DFT results

[DFT-PBE] FeCoPdNi [Pmmm]: mean Fermi velocity = 3.439 10⁵ m/s, spin polarisation near the Fermi level = -60.82 %, largest spin moment on one atom = 2.966 μB
[revPBE] 4H-Ag, input structure in space group P63/mmc (remark: doubtful): mean Fermi velocity = 13.56 10⁵ m/s
[WC] InAg₃ [P3̄m1, No. 164], biaxially strained by +2.4% in the (0001) plane (remark: doubtful): mean Fermi velocity = 10.96 10⁵ m/s
[DFT (LDA)] Ti₂SiGe [P6̄m2, No. 187], +2% biaxial strain in (112̄0), no Poisson relaxation: mean Fermi velocity = 2.830 10⁵ m/s, energy relative to the unstrained cell = 11.72 meV/atom, mean in-plane stress, positive in tension = 5.484 GPa
[r2SCAN+rVV10] SnInAg₂ [Cmmm, No. 65]: mean Fermi velocity = 11.96 10⁵ m/s
[DFT-PBE] NiCu2 [I4/mmm]: mean Fermi velocity = 4.505 10⁵ m/s
[RPBE] GaAuTe₂ [P3m1, No. 156], biaxially strained by +2% in the (0001) plane (remark: doubtful): mean Fermi velocity = 3.487 10⁵ m/s
[LDA (VWN)] ZrCl [R3̄m, No. 166]: mean Fermi velocity = 2.376 10⁵ m/s